compound & space group & system & functional & remark & formation energy [eV] \\
\hline
Ca4Pd2N & I4/mmm, #139 & neutral nitrogen vacancy (VN), 35-atom simulation cell, with respect to the elemental phases & HSE & doubtful: it includes the strain energy of another functional's geometry & 1.44 \\
Y4ScP5 & I4/m & neutral O interstitial, 30-atom cell, from the pure elements & GGA-PBEsol & - & -1.96 \\
Cs2TlCl5 & I4mm, #107 & neutral cesium vacancy (VCs), 32-atom simulation cell, with respect to the elemental phases & BEEF-vdW & doubtful: it includes the strain energy of another functional's geometry & 5.56 \\
SnGe3 & R3m, #160 & neutral tin on the germanium site (SnGe) (site 6 of 6), Ge-rich limit, 32-atom supercell & GGA-PBEsol & - & 0.14 \\
SrCoAsO6 & P312, #149 & neutral fluorine interstitial defect (F_i), 27-atom simulation cell, with respect to the elemental phases & r2SCAN+rVV10 & - & -1.57 \\
TiMoPd6 & Pmm2, #25 & neutral titanium vacancy (VTi), 32-atom simulation cell, with respect to the elemental phases & HSE & doubtful: it includes the strain energy of another functional's geometry & 3.78 \\
Zr4CoNi & I422, #97 & neutral nickel vacancy (VNi), 24-atom simulation cell, with respect to the elemental phases & N12 & doubtful: it includes the strain energy of another functional's geometry & 2.09 \\
YPt6Ga & P4/mmm, #123 & neutral platinum vacancy (VPt) (next to 2 Ga, 8 Pt and 2 Y), 32-atom simulation cell, with respect to the elemental phases & GGA-PBEsol & - & 1.46 \\
Cd5Zn2S7 & Cm, #8 & neutral zinc vacancy (VZn) (site 2 of 2), 28-atom simulation cell, with respect to the elemental phases & PET-OMat-S+D3(BJ) (machine-learned potential) & - & 4.14 \\
Sc3C & R-3m, #166 & neutral scandium vacancy (VSc) (3-fold site), Sc-rich limit, 36-atom supercell & DFT-LDA & doubtful: it includes the strain energy of another functional's geometry & 4.28 \\
Zn8S3Te5 & Pm, #6 & neutral zinc vacancy (VZn) (site 7 of 8), 32-atom simulation cell, with respect to the elemental phases & GGA-PBEsol & - & 2.10 \\
antiperovskite Co3PdN & - & neutral palladium vacancy (VPd), 40-atom simulation cell, with respect to the elemental phases & GGA-PBEsol & - & 1.60 \\
Pb3Zn2S2Te3 & Cm, #8 & neutral lead on the tellurium site (PbTe) (site 3 of 3), 30-atom simulation cell, with respect to the elemental phases & r²SCAN & - & 1.94 \\
In6AlAs4Sb3 & R3m, #160 & neutral arsenic vacancy (VAs) (site 1 of 4), 42-atom simulation cell, with respect to the elemental phases & MACE-MPA-0 (machine-learned potential) & - & 1.65 \\
Hg3Zn3Se2Te4 & Pmm2, #25 & neutral mercury vacancy (VHg) (site 2 of 3), 24-atom simulation cell, with respect to the elemental phases & r²SCAN & - & 1.01 \\
SrRhGe3 & I4mm, #107 & neutral strontium vacancy (VSr), 25-atom simulation cell, with respect to the elemental phases & GGA-PBEsol & - & 3.90 \\
HfPd4Te5Se5 & P3m1, #156 & neutral selenium vacancy (VSe) (site 1 of 5), 45-atom simulation cell, with respect to the elemental phases & HSE & doubtful: it includes the strain energy of another functional's geometry & 0.41 \\
Ca2AgO6I & R3, #146 & neutral interstitial iodine (I_i), 30-atom simulation cell, with respect to the elemental phases & r²SCAN & - & 3.36 \\
Nb2CuCS2 & P3m1, #156 & neutral interstitial sulfur (S_i), 24-atom simulation cell, with respect to the elemental phases & DFT-LDA & - & 2.75 \\
Y8C3NS4 & R-3m, #166 & neutral sulfur vacancy (VS) (site 1 of 2), 32-atom simulation cell, with respect to the elemental phases & AM05 & doubtful: it includes the strain energy of another functional's geometry & 4.79 \\
CsSbCl6 & R-3, #148 & neutral chlorine vacancy (VCl), 32-atom simulation cell, with respect to the elemental phases & rSCAN & doubtful: it includes the strain energy of another functional's geometry & 1.46 \\
Ti3GaC & Pm-3m, #221 & neutral interstitial gallium (Ga_i), 40-atom simulation cell, with respect to the elemental phases & vdW-DF3-opt2 & doubtful: it includes the strain energy of another functional's geometry & 3.55 \\
Sc3InHf2N6 & Pm, #6 & neutral scandium on the hafnium site (ScHf) (site 1 of 2), 24-atom simulation cell, with respect to the elemental phases & r2SCAN+D3(BJ) & doubtful: it includes the strain energy of another functional's geometry & -0.74 \\
Mo12IrNiAl2 & Pmm2 & neutral Al vacancy (site 1 of 2), 32-atom cell, from the pure elements & GGA-PBEsol & - & 3.90 \\